{"compound": "m-WO3(001)-supported W_2 cluster (bare support)", "system": "most stable horizontal arrangement", "method": "r²SCAN+rVV10", "remark": "an atom lies within the surface", "d_min(W-W) in the cluster [Å]": 2.42, "shortest distance to a surface O atom [Å]": 1.87, "Bader charge transfer from the cluster to the support (positive when the cluster loses electrons) [e]": 2.82, "total Hirshfeld spin moment of the cluster [μB]": 0.7, "E_adh, frozen free-cluster reference (positive = bound) [eV]": 8.61}
{"compound": "W_3/TiO2(110) (rutile, clean surface)", "system": "most stable isomer not lying flat on the surface", "method": "r²SCAN+rVV10", "remark": "depends on the slab's thickness", "d_min(W-W) in the cluster [Å]": 2.33, "shortest distance to a surface O atom [Å]": 2.10, "Bader charge transfer from the cluster to the support (positive when the cluster loses electrons) [e]": 1.72, "total Hirshfeld spin moment of the cluster [μB]": 0.0, "E_adh, frozen free-cluster reference (positive = bound) [eV]": 7.76}